First-principles data

Formula & Space group & Theory & Remark & Cell volume per atom [Å3/atom] \\
\hline
NiAs-type manganese mononitride & P6$_{3}$/mmc & DFT-PBE & not the ground state & 8.4 \\
La2Ni2I & P-6m2 & DFT-PBE & - & 26.4 \\